As2SeSCl2 (No. 6)
functional: optB88-vdW
remark: doubtful: it includes the strain energy of another functional's geometry
formation energy referenced to the P21/m phases of AsSCl and AsSeCl: 2.175 meV/atom